{"compound": "zinc-blende GaAs", "space_group": "F-43m", "system": "Si on Ga's site next to interstitial H, charge +1, spin 1/2, about C3v symmetry, nucleus: As with 4 Ga at 2.44 to 2.45 Å, 8.5 Å from the atom with the most spin, mean of 3 alike", "method": "r2SCAN on HSE06 geometries", "remark": "this charge is never the stable one", "⁷⁵As NQCC [MHz]": 6.94, "net unpaired spin inside the atomic Voronoi polyhedron [electrons]": 0.008}